formula  space group  system  functional  remark  result
BiO4V  #5  -  PBEsol  -  computed direct gap E_g,dir 2.833 eV
TiSi2C3  Cm  neutral Ti vacancy (site 2 of 2), 48-atom cell, from the pure elements  LDA  doubtful: it includes the strain energy of another functional's geometry  E_f 6.3 eV
Cr2Ti  #227  -  r2SCAN+rVV10  -  electronic density of states near the Fermi level (within about 0.4 eV) 0.575 states/eV per atom
Ag3Ge4PdPt8  #8  -  PET-OMAD-S (machine-learned potential)  -  shear sound speed (polycrystalline) 1.440 km s⁻¹; θ_D from the mean sound velocity 195.3 K
AlIn4Mg5  #123  -  r²SCAN  -  formation enthalpy -0.1 eV atom⁻¹
keatite (O2Si)  -  aluminum substitutional on silicon (AlSi) (site 1 of 2), 1/12 substitution  AM05  doubtful: it includes the strain energy of another functional's geometry  substitution energy E_sub 2.2 eV
Ca3IrPdSr2  #2  -  PET-MAD-S 1.6 (machine-learned potential)  -  formation enthalpy -0.4 eV atom⁻¹
Al3Ga3P5Sb  #156  neutral aluminum on the gallium site (AlGa) (site 2 of 3), relative to the pure elements, supercell of 36 atoms  HSE06  doubtful: it includes the strain energy of another functional's geometry  E_f -0.1 eV
Cl7Nb3Te  #164  two-dimensional (2D) nanosheet, thickness of 2 layers  r2SCAN+rVV10  -  CBM depth below vacuum 4.5 eV
B2IrRuY  #119  -  SG4  -  electronic density of states near the Fermi level (within about 0.4 eV) 0.315 states/eV per atom
IrTaZn2  #119  neutral iridium on the zinc site (IrZn) (site 2 of 2), 32-site supercell  HSE06  -  computed highest occupied to lowest unoccupied eigenvalue gap 0.000 eV
MgSn5  #189  (10-10) surface plane, 4.9 Å slab  rev-vdW-DF2  doubtful  electronic density of states near the Fermi level (within about 0.2 eV) 0.737 states/eV per atom
Pd2Se3Sn  #147  neutral neon at an interstitial site (Ne_i), 36-site supercell  LDA  -  electronic density of states near the Fermi level (within about 0.4 eV) 0.484 states/eV per atom
BaMg4Pd  #51  neutral barium vacancy (VBa), relative to the pure elements, supercell of 24 atoms  SG4  doubtful: it includes the strain energy of another functional's geometry  E_f 2.3 eV
MoSeTe3Zr  #156  neutral molybdenum vacancy (VMo), 24-site supercell  LDA  -  electronic density of states near the Fermi level (within about 0.4 eV) 0.665 states/eV per atom
Al3Zn2  #164  -  PBEsol  -  atomic volume 16 Å3/atom
AlCu2Sc3  #123  neutral scandium vacancy (VSc) (8-fold site), relative to the pure elements, supercell of 24 atoms  PBEsol  -  E_f 2.2 eV
Cd3HgS2Te2  #156  (11-20) surface plane, 6.5 Å slab  BEEF-vdW  doubtful: it includes the strain energy of another functional's geometry  surface energy γ 0.2 J/m2
Mg2VO4  Fd-3m  -  BEEF-vdW  doubtful: it includes the strain energy of another functional's geometry  formation enthalpy -2.6 eV atom⁻¹
AlAs2In3Sb2  #156  (11-20) surface plane, 10.9 Å slab  HISS+SOC  -  CBM depth below vacuum 3.7 eV
Pb4S2Se3Sn4Te3  #10  -  PBEsol  -  atomic volume 29 Å3/atom
Ta7V6  #166  -  r2SCAN+rVV10  -  computed electronic band gap 0.0 eV
Al7As3P4  #8  -  r²SCAN  -  a-axis length 17.14 Å; b-axis length 3.935 Å; lattice constant c 9.633 Å
Hg6S5Se3TeZn3  #8  two solute atoms far from each other  PBEsol0  doubtful: it includes the strain energy of another functional's geometry  binding energy E_b of the defect pair (negative for attraction) -0.165 eV
Ca5MnP4  Cm  (010) surface, 8.1 Å film  r²SCAN  not the ground state  maximum local spin moment 4.056 μB
NiSSe  -  nitrogen substitutional on sulfur (NS) in a sheet, doped with 25% nitrogen  r²SCAN  -  electronic density of states near the Fermi level (within about 0.4 eV) 0.567 states/eV per atom
Ag4CuLi  #38  -  r2SCAN+SOC  -  electronic density of states near the Fermi level (within about 0.4 eV) 0.275 states/eV per atom
Ga4InO12Sc3  #12  -  r2SCAN+D3(BJ)  doubtful: it includes the strain energy of another functional's geometry  formation enthalpy -2.8 eV atom⁻¹
AgPd4Sc3  #166  nickel substitutional on palladium (NiPd) (next to 3 Ag, 6 Pd and 5 Sc), 1/16 substitution  r²SCAN  -  substitution energy E_sub 1.0 eV
BaPd2Ga  P63/mmc  -  r²SCAN  -  a-axis length 4.426 Å; lattice constant c 11.17 Å; density ρ 7.361 g/cm3; mean NN distance 2.772 Å; smallest interatomic separation 2.602 Å
Ti2NbZn3  P4/mmm  (110) surface, 4.0 Å film  HSE06  -  work function 3.8 eV
scheelite-type CaMoO4  -  titanium substitutional on molybdenum (TiMo), 1/8 substitution  SCAN+rVV10  doubtful: it includes the strain energy of another functional's geometry  substitution energy E_sub 2.1 eV